CGdRu$_{2}$Si (space group No. 63), Hf at infinite dilution
functional: r²SCAN
remark: it replaces Gd; with a chemical potential of -1.9 eV for the replaced atom
E$_{sol}$ relative to the pure solute element: -1.08 eV

B$_{2}$Ba$_{2}$MgO$_{6}$ (space group No. 166), N replacing O
functional: r²SCAN with HSE06 band edges
zero-phonon energy for electron capture at a centre of charge 0: 3.84 eV
relaxation energy E$_{rel}$ (electron capture, initial charge 0): 1.02 eV
mean energy of the phonons coupled to electron capture by a center of charge 0: 84 meV
lower-bound Huang-Rhys factor for capture of an electron by the defect with charge 0: 12.1
classical barrier for nonradiative electron capture in the 0 charge state: 1.95 eV
peak emission energy E$_{em}$ for electron capture at charge 0 (if radiative): 2.82 eV